Calculated properties

RPBE//rev-vdW-DF2 predicts that the dissociation step *CHCHO → *HCO + *CH on the (10-15) facet of Ru has a reaction barrier measured from the adsorbed reactant of 0.56 eV.

r2SCAN+rVV10//rev-vdW-DF2 gives the reaction MoCp(CO)2(NO)* → MoCp(CO)(NO)* + CO* on Mo(111) (remark: the same calculation in rev-vdW-DF2 missed its lab check; it probably has a faster way to split) a reaction barrier measured from the adsorbed reactant of 0.14 eV and a transition-state energy referenced to the vapor-phase reactant of -6.09 eV.